First-principles data

With PBEsol on HSE06 geometries, we obtain for the C–C complex (C(N)–C(N)) in aluminum nitride (charge +1, spin 1/2, about Cs symmetry, nucleus: Al with 3 N at 1.87 to 1.90 Å and 1 C at 2.04 Å, 2.04 Å from the atom with the most spin, mean of 2 alike) (remark: this charge is never the stable one; the isotropic part lacks core polarization) an isotropic component of the aluminum-27 hyperfine interaction of 63.6 MHz and a b(²⁷Al) = (A∥ − A_iso)/2 of 9.50 MHz.